Simulation summary

tetragonal Sr2Ag4InSn3 (space group P-4m2, #115), 119Sn Mössbauer parameters | r²SCAN | mean isomer shift δ with respect to CaSnO3 or SnO2: 1.98 mm/s
monoclinic AgSn3Cl7 (space group P21, #4), 119Sn Mössbauer parameters | r2SCAN+rVV10 | mean isomer shift δ with respect to CaSnO3 or SnO2: 3.73 mm/s
monoclinic Mg6GaSn5 (space group P2/m, #10), 119Sn Mössbauer parameters | r²SCAN | mean isomer shift δ with respect to CaSnO3 or SnO2: 2.42 mm/s
monoclinic Ti2NiPtSn2 (space group Pm, #6), 119Sn Mössbauer parameters | r²SCAN | mean isomer shift δ with respect to CaSnO3 or SnO2: 1.48 mm/s
La2Ni3PtSn4 (space group P-4m2), 119Sn Mössbauer spectrum | r²SCAN | mean isomer shift δ with respect to CaSnO3 or SnO2: 1.69 mm/s
tetragonal LaAu4Sn6 (space group I-42m, #121), 119Sn Mössbauer parameters | r²SCAN | mean isomer shift δ with respect to CaSnO3 or SnO2: 2.33 mm/s
monoclinic Ca3Mg7Sn4 (space group C2/m, #12), 119Sn Mössbauer parameters | r²SCAN | mean isomer shift δ with respect to CaSnO3 or SnO2: 1.84 mm/s
triclinic Sn2Se3S (space group P-1, #2), 119Sn Mössbauer parameters | r2SCAN+rVV10 | mean isomer shift δ with respect to CaSnO3 or SnO2: 1.28 mm/s
Zr8Sn4CN3 (space group P-3m1), 119Sn Mössbauer spectrum | r²SCAN | mean isomer shift δ with respect to CaSnO3 or SnO2: 2.03 mm/s
tetragonal La2Pt4Sn3Ge (space group P-4m2, #115), 119Sn Mössbauer parameters | r²SCAN | mean isomer shift δ with respect to CaSnO3 or SnO2: 1.58 mm/s
monoclinic Sc4Ni2Sn5 (space group P2/m, #10), 119Sn Mössbauer parameters | r²SCAN | mean isomer shift δ with respect to CaSnO3 or SnO2: 2.04 mm/s
tetragonal La2Ir3PdSn4 (space group P-4m2, #115), 119Sn Mössbauer parameters | r²SCAN | mean isomer shift δ with respect to CaSnO3 or SnO2: 1.57 mm/s
monoclinic Ba2Sn3Ge2 (space group C2/m, #12), 119Sn Mössbauer parameters | r²SCAN | mean isomer shift δ with respect to CaSnO3 or SnO2: 2.46 mm/s
trigonal HfNb3Sn2C2 (space group P3m1, #156), 119Sn Mössbauer parameters | r²SCAN | mean isomer shift δ with respect to CaSnO3 or SnO2: 1.97 mm/s
MnNi12Sn3 (space group P4/mmm), 119Sn Mössbauer spectrum | r²SCAN | mean isomer shift δ with respect to CaSnO3 or SnO2: 1.39 mm/s
monoclinic Ca3Al2Sn4 (space group C2/m, #12), 119Sn Mössbauer parameters | r²SCAN | mean isomer shift δ with respect to CaSnO3 or SnO2: 1.99 mm/s
tetragonal Sn5Te4S (space group I4/mmm, #139), 119Sn Mössbauer parameters | r2SCAN+rVV10 | mean isomer shift δ with respect to CaSnO3 or SnO2: 3.54 mm/s
monoclinic Sn5TeSe4 (space group C2/m, #12), 119Sn Mössbauer parameters | r2SCAN+rVV10 | mean isomer shift δ with respect to CaSnO3 or SnO2: 3.63 mm/s
monoclinic SrAu2Sn2 (space group P21/m, #11), 119Sn Mössbauer parameters | r²SCAN | mean isomer shift δ with respect to CaSnO3 or SnO2: 2.04 mm/s
tetragonal La2Pt4Sn3Sb (space group P-4m2, #115), 119Sn Mössbauer parameters | r²SCAN | mean isomer shift δ with respect to CaSnO3 or SnO2: 1.63 mm/s
orthorhombic LaMg6Sn6 (space group Immm, #71), 119Sn Mössbauer parameters | r²SCAN | mean isomer shift δ with respect to CaSnO3 or SnO2: 2.22 mm/s
Sr2Ga2Sn3 (space group C2/m), 119Sn Mössbauer spectrum | r²SCAN | mean isomer shift δ with respect to CaSnO3 or SnO2: 2.32 mm/s
LaCoSn3 (space group I4mm), 119Sn Mössbauer spectrum | r²SCAN | mean isomer shift δ with respect to CaSnO3 or SnO2: 2.07 mm/s
tetragonal Sn5BiSb4 (space group I4/mmm, #139), 119Sn Mössbauer parameters | r2SCAN+rVV10 | mean isomer shift δ with respect to CaSnO3 or SnO2: 2.53 mm/s